[PET-OMAD-S (machine-learned potential)] orthorhombic Ca1 Cu1 Sc1 Te3 [#63]: formation energy = -1.1 eV per atom
[mBEEF] orthorhombic Al2 Cu1 Ga1 La1 [#44], lattice fixed to that of LaPdGaAl2: density of states within about 0.2 eV of the Fermi level = 0.295 states/eV per atom
[SevenNet-l3i5 (machine-learned potential)] trigonal Ge1 Te2 [#164]: lowest optical phonon at the zone centre (negative if imaginary) = 37.31 cm⁻¹
[evGW0@r²SCAN] BeCd3TeS3 [R3m], on the lattice of BeHg3TeS3: computed smallest direct gap = 2.231 eV
[AM05] tetragonal Pd5 Se1 Zn1 [#123]: formation energy = -0.3 eV per atom
[DFT (PBEsol)] tetragonal Ca1 Ni1 Sn1 [#129]: lowest optical phonon at the zone centre (negative if imaginary) = 28.54 cm⁻¹
[optB86b-vdW] orthorhombic Cu2 In3 Ti1 Zr2 [#38]: magnetic moment = 0.0 μB per atom
[DFT (PBEsol)] tetragonal As1 Sc1 Y1 [#129]: lowest optical phonon at the zone centre (negative if imaginary) = 108.3 cm⁻¹, resistivity from phonons at 300 K (in the basal plane) = 29.00 μΩ cm, resistivity from phonons at 300 K (along c) = 210.3 μΩ cm, electron-phonon coupling constant λ = 0.300, electrons' mean free path at 300 K = 4.511 nm
[hybrid DFT (HSE06)] Ge3Si2C [P3m1], -0.5% biaxial strain in the (10-10) plane: computed band gap = 0.0 eV
[DFT (r2SCAN)] orthorhombic La3 Zn2 [#71] (remark: without LO-TO splitting): highest zone-center phonon = 144 cm⁻¹
[HISS] tetragonal Al1 Nb2 W3 [#123]: computed band gap = 0.0 eV
[HISS] orthorhombic Co2 In1 Y2 [#71], lattice fixed to that of Y2Ir2In: computed band gap = 0.0 eV